m-hafnium(IV) oxide, iridium on the hafnium site, net magnetization 1 μB (q = -4), 0 μB (q = -5), metastable geometry for q = -5 / r2SCAN (remark: one charge is never the lowest (negative U); an unsure charge correction; this method missed its lab check) / charge-state transition level (4-/5-) referenced to the VBM: 4.43 eV / charge-state transition level (4-/5-) under the CBM: 0.15 eV